Formula & Symmetry & System & Functional & Result & measured \\
\hline
SrCu2O4 & I41/a & - & r²SCANh & V/N 11.9 Å3/atom & - \\
Zr6CBr12 & R-3 & - & DFT-r2SCAN & mass per unit volume 4.88 g cm⁻³; energy above the lowest-energy combination of other phases 31 meV per atom; cohesive energy (E_coh) 4.58 eV/atom & - \\
NiPtS2Br2 & R-3m & (0001) facet & r²SCAN+rVV10 & E_surf 0.15 J/m2 & - \\
HfSe & P4/nmm & - & r²SCAN+D4, from the Fermi surface & mean plasma frequency 2.90 eV & - \\
rubidium disilicate & C2/c & - & DFT-PBEsol & mass per unit volume 3.36 g cm⁻³; energy above the lowest-energy combination of other phases 17 meV per atom & Rb2Si2O5 (amorphous): density 3.275 g/cm³ \\
Bi2CoMnO6 & C2/c & - & r²SCAN+U, averaged at 300 K & avg. m_h* 3.54 m₀ & - \\
ordered MgSe0.5S0.5 & R3m & temperature: 300 & Boltzmann equation in PET-MAD, on a structure that the potential relaxed and DFT didn't & mean LTC at 300 K (phonon Boltzmann equation, machine-learned force field) 20.88 W/mK; largest principal value of the lattice thermal conductivity tensor at 300 K (machine learning interatomic potential, phonon BTE) 23.54 W/mK; κ_L along the lowest-κ direction at 300 K (MLIP, BTE) 15.58 W/mK; κ_ph anisotropy ratio (max/min, 300 K, MLFF + BTE) 1.51; MLIP-BTE average κ_lat at 300 K with no isotope scattering 22.48 W/mK; mean ratio of phonon linewidth to phonon frequency at 300 K from the Boltzmann equation with MLIP force constants 0.65 % & - \\
Li3PoF & Pm-3m & - & DFT-HSE06 & formation enthalpy -1.75 eV/atom & - \\
cadmium(II) telluride & - & temperature: 300 & DFT-PBEsol & κ_L along the c axis at 300 K from the phonon BTE with PBEsol 6.02 W/mK & thermal conductivity 0.06 W/(cm K) (300 K) \\
Mg3NiO4 & R-3m & - & r²SCAN+U+rVV10 & G-modulus 131 GPa; modulus of elasticity in tension 316 GPa & - \\
Na12Mg8GeTe12 & Im-3 & - & DFT-r2SCAN & calculated direct band gap 2.34 eV & - \\
KNa3InGa3BiSb15 & Pm & - & r²SCAN+rVV10 & formation enthalpy -0.23 eV/atom & - \\
zinc silicon diarsenide & P-42c & (211) facet & r²SCAN+rVV10 & E_surf 0.96 J/m2 & - \\
V5ReH3 & Cm & - & DFT-r2SCAN & bulk modulus K 226 GPa & - \\
Hg2In3 & I4/mmm & - & r²SCAN, from the optical spectrum & plasma frequency of the conduction electrons 8.83 eV & - \\
TiTa4B10 & Cmmm & - & DFT-r2SCAN & magnetization M 0.00 μ_B/atom & - \\